Computed values

Formula, Symmetry, System, Functional, Remark, Mean distance to the nearest neighbour [Å], Distance between the film's outermost nuclei [Å], Shortest distance between two atoms [Å]
hexagonal EuHg3, P6_3/mmc, "(0001)-oriented surface, 10.1 Å film", PBEsol, not the ground state, 3.132, 7.840, 3.081
tetragonal Li2BaSiTe4, I-42m, "(100)-oriented surface, 7.5 Å film", HSE06, -, 2.687, 7.004, 2.485
cubic MnFe2Ge, Fm-3m, "(110)-oriented surface, 4.0 Å film", PBEsol, -, 2.450, 2.991, 2.407
tetragonal Ti5Te4, I4/m, "(101)-oriented surface, 10.3 Å film", r2SCAN, -, 2.701, 9.192, 2.625